HSE06 predicts that Cr1 Ti1 V2 (space group #123) has a density of states within about 0.2 eV of the Fermi level of 1.021 states/eV per atom and a mean Fermi velocity of 3.821 10⁵ m/s.
BEEF-vdW gives the (11-20) surface plane of Ba1 Ga4 Ir2 Pd1 (space group #166) (film thickness 8.5 Å) (remark: doubtful) a density of states within about 0.2 eV of the Fermi level of 0.537 states/eV per atom.
mBEEF predicts that a 2D sheet of S3 Se3 Ta1 W2 (space group #8) (N = 3 layers) has a density of states within about 0.2 eV of the Fermi level of 0.337 states/eV per atom.
LDA predicts that the (101) surface of Zr2Ir (space group I4/mcm) (8.5 Å film) has a density of states within about 0.2 eV of the Fermi level of 1.096 states/eV per atom.
PBEsol gives the (11-20) surface plane of Co1 Mo1 Ru2 (space group #187) (film thickness 8.1 Å) a density of states within about 0.2 eV of the Fermi level of 1.177 states/eV per atom, a spin polarisation near the Fermi level of -15.63 % and a largest spin moment on one atom of 1.693 μB.
GAM gives the (0001) surface of Ti3Nb2Al2 (space group R-3m) (6.7 Å film) a density of states within about 0.2 eV of the Fermi level of 1.567 states/eV per atom.
r2SCAN+SOC gives the (110) surface of Sc3Te2Se2 (space group C2/m) (11.1 Å film) a density of states within about 0.2 eV of the Fermi level of 0.304 states/eV per atom.
PBEsol gives rhombohedral SmOF a density of states within about 0.2 eV of the Fermi level of 2.128 states/eV per atom, a spin polarisation near the Fermi level of 100 % and a largest spin moment on one atom of 4.940 μB.
HSE06 predicts that the (100) surface plane of Ir1 La1 P1 Rh1 Sn1 (space group #129) (film thickness 4.1 Å) has a density of states within about 0.2 eV of the Fermi level of 0.465 states/eV per atom.
r2SCAN+SOC gives the (100) surface plane of Cu1 Pd2 Zr1 (space group #59) (film thickness 4.6 Å) a density of states within about 0.2 eV of the Fermi level of 0.466 states/eV per atom.
r²SCAN gives the (100) surface of SrLaSi4 (space group I-4m2) (8.7 Å film) a density of states within about 0.2 eV of the Fermi level of 0.446 states/eV per atom.
BLYP predicts that the (101) surface plane of Co1 Ti2 (space group #139) (film thickness 11.3 Å) has a density of states within about 0.2 eV of the Fermi level of 1.054 states/eV per atom, a spin polarisation near the Fermi level of 0.20 % and a largest spin moment on one atom of 0.055 μB.
HSE06 predicts that the (100) surface of ScRhCuSi2 (space group I-4m2) (3.8 Å film) has a density of states within about 0.2 eV of the Fermi level of 0.459 states/eV per atom.
PBEsol predicts that Au2 Cu1 Sc3 (space group #123) has a density of states within about 0.2 eV of the Fermi level of 0.746 states/eV per atom, a shear modulus (Hill average) of 41.33 GPa, a Young's modulus (Hill average) of 110.2 GPa, an elastic constant C11 of 143.3 GPa, an elastic constant C12 of 95.07 GPa and an elastic constant C13 of 91.01 GPa.
PBEsol gives the (11-20) surface of BaTiH4 (space group R-3m) (5.2 Å film) a density of states within about 0.2 eV of the Fermi level of 0.472 states/eV per atom.
LDA gives S1 Sc2 Si1 (space group #166) a density of states within about 0.2 eV of the Fermi level of 0.333 states/eV per atom and a mean Fermi velocity of 4.160 10⁵ m/s.